compound; symmetry; case; method; remark; result; lab value
AlInN2; P-4m2; +3% uniaxial strain along [100]; DFT-PBEsol; -; computed smallest direct gap 1.002 eV; Al0.5In0.5N (alloy, wurtzite, P63mc): optical gap 2.56 eV (film, sputtered on sapphire, degenerate n-type 10^20-10^21 cm-3, Burstein-Moss shifted)
trigonal mercury zinc selenide (HgZnSe2); P3m1; -; DFT-r2SCAN; doubtful: the gap is so narrow that the bands may be crossed or inverted; computed smallest direct gap 0.132 eV; -
tetragonal Br1 I2 Li2 Na1; I4/mmm; -; AM05; -; computed smallest direct gap 4.033 eV; -
orthorhombic Se2 Te1 Zn3; C222; -; LC-ωPBE; -; computed smallest direct gap 6.503 eV; -
Ruddlesden–Popper Cs3Cd2Cl7; -; -; LC-ωPBE; -; computed smallest direct gap 9.805 eV; -
GaAlAsSb; P3m1; at 6 GPa; MS2; -; computed smallest direct gap 0.880 eV; -
α-AgGaO2; R-3m; +2% uniaxial strain along [11-20]; QSGW; -; computed smallest direct gap 4.312 eV; unstrained AgGaO2 (β, Pna21): band gap 2.1 eV
KNa2TlBrCl3; Pm; +3% biaxial strain in the (001) plane, other dimensions held; DFT-HSE06; -; "computed smallest direct gap 4.756 eV; energy relative to the unstrained cell 6.354 meV/atom; mean in-plane stress, positive in tension 1.101 GPa"; -
tetragonal lithium copper bismuth sulfide (LiCu2BiS4); I-42m; ε_biax = +0.75% in the (001) plane; DFT-HSE06; doubtful; computed smallest direct gap 0.252 eV; -
rock-salt PbSe; -; +5.4% [001]/[110] shear strain; MN12-SX; -; computed smallest direct gap 1.087 eV; unstrained PbSe (rocksalt, Fm-3m): smallest direct gap 0.29 eV (300 K)
tetragonal Bi1 F4 Fr2 H2 K1; I4/mmm; -; DFT-HSE06; -; computed smallest direct gap 3.416 eV; -
CsRb2KS2; P-4m2; +1.2% uniaxial strain along [100]; DFT-HSE06; -; computed smallest direct gap 2.914 eV; -